Computed values

Task: estimate the r2SCAN result for Ca3Pt2Al2 [Pbcm].
Answer: volume 23 A^3/atom

Q: What does r2SCAN give for ordered Sc3Se0.5S1.5 [P2_1/m]?
A: The volume is 20 A^3/atom.